P63/mmc Mg(0001) on F-43m SiGe(110) | r2SCAN+rVV10 (remark: this method failed a lab check: work of separation) | work of separation 1.75 J/m²
P4/mmm K2PtCl4(201) with a Fm-3m RbBr(100) overlayer, fit 2 | r2SCAN+rVV10 | work of separation 0.185 J/m² | shortest distance across 3.14 Å | interface dipole 0.123 eV
Pm-3m BaSnO3(100) with a Fm-3m LaSb(100) overlayer | r2SCAN+rVV10 | shortest distance across 2.38 Å | interface dipole -0.221 eV
Ga3Li3S4Te2 (I-42d) | DD-r2SCANH with spin-orbit coupling | excess of the least direct gap over the band gap by DD-r2SCANH 0.00 eV